First-principles data

Task: estimate the r²SCAN result for Au$_{2}$CuMn [I4/mmm].
Answer: Im ε$_{inter}$ at ħω = 0.5 eV 91, Im ε$_{inter}$ at ħω = 0.75 eV 52, Im ε$_{inter}$ at ħω = 1 eV 27, Im ε$_{inter}$ at ħω = 1.25 eV 23, Im ε$_{inter}$ at ħω = 1.5 eV 18 and Im ε$_{inter}$ at ħω = 2 eV 17

Q: What does r²SCAN give for ZrGeSb [P4/nmm]?
A: The Im ε$_{inter}$ at ħω = 0.5 eV is 15, the Im ε$_{inter}$ at ħω = 0.75 eV is 13, the Im ε$_{inter}$ at ħω = 1 eV is 14, the Im ε$_{inter}$ at ħω = 1.25 eV is 14, the Im ε$_{inter}$ at ħω = 1.5 eV is 15 and the Im ε$_{inter}$ at ħω = 2 eV is 21.

Q: What does r²SCAN give for YMnFe<sub>4</sub> [F-43m]?
A: The Im ε$_{inter}$ at ħω = 3 eV is 14 and the Im ε$_{inter}$ at ħω = 5 eV is 6.7.

Task: estimate the r²SCAN result for Sr3Pt3Zn2 [Cmcm].
Answer: Im ε$_{inter}$ at ħω = 0.5 eV 57, Im ε$_{inter}$ at ħω = 0.75 eV 47, Im ε$_{inter}$ at ħω = 1 eV 35, Im ε$_{inter}$ at ħω = 1.25 eV 23, Im ε$_{inter}$ at ħω = 1.5 eV 19 and Im ε$_{inter}$ at ħω = 2 eV 15

Q: What does r²SCAN give for In8As [I4/mmm]?
A: The Im ε$_{inter}$ at ħω = 3 eV is 9.2 and the Im ε$_{inter}$ at ħω = 5 eV is 1.7.

Task: estimate the r²SCAN result for PtNiSc$_{2}$C [P4/mmm].
Answer: Im ε$_{inter}$ at ħω = 0.5 eV 40, Im ε$_{inter}$ at ħω = 0.75 eV 25, Im ε$_{inter}$ at ħω = 1 eV 29, Im ε$_{inter}$ at ħω = 1.25 eV 27, Im ε$_{inter}$ at ħω = 1.5 eV 19 and Im ε$_{inter}$ at ħω = 2 eV 15

Q: What does r²SCAN give for CaLa3Au4 [I4/mmm]?
A: The Im ε$_{inter}$ at ħω = 3 eV is 3.9 and the Im ε$_{inter}$ at ħω = 5 eV is 8.3.

Task: estimate the r²SCAN result for NbZr$_{3}$Hf$_{2}$N$_{6}$ [C2/m].
Answer: Im ε$_{inter}$ at ħω = 0.5 eV 83, Im ε$_{inter}$ at ħω = 0.75 eV 78, Im ε$_{inter}$ at ħω = 1 eV 70, Im ε$_{inter}$ at ħω = 1.25 eV 33, Im ε$_{inter}$ at ħω = 1.5 eV 17 and Im ε$_{inter}$ at ħω = 2 eV 6.4

Task: estimate the r²SCAN result for Sn$_{3}$Ag$_{4}$Ba$_{2}$Ge [P$\bar{4}$m2].
Answer: Im ε$_{inter}$ at ħω = 0.5 eV 60, Im ε$_{inter}$ at ħω = 0.75 eV 33, Im ε$_{inter}$ at ħω = 1 eV 28, Im ε$_{inter}$ at ħω = 1.25 eV 16, Im ε$_{inter}$ at ħω = 1.5 eV 14 and Im ε$_{inter}$ at ħω = 2 eV 7.5

Q: What does r²SCAN give for Pd$_{7}$GeP$_{2}$ [I4/mmm]?
A: The Im ε$_{inter}$ at ħω = 3 eV is 11 and the Im ε$_{inter}$ at ħω = 5 eV is 7.7.

Task: estimate the r²SCAN result for Al$_{4}$Co$_{2}$HfSc [Amm2].
Answer: Im ε$_{inter}$ at ħω = 0.5 eV 50, Im ε$_{inter}$ at ħω = 0.75 eV 34, Im ε$_{inter}$ at ħω = 1 eV 26, Im ε$_{inter}$ at ħω = 1.25 eV 27, Im ε$_{inter}$ at ħω = 1.5 eV 25 and Im ε$_{inter}$ at ħω = 2 eV 20

Q: What does r2SCAN+rVV10 give for AgY$_{6}$Te$_{5}$ [C2/m]?
A: The Im ε$_{inter}$ at ħω = 3 eV is 5.1 and the Im ε$_{inter}$ at ħω = 5 eV is 8.5.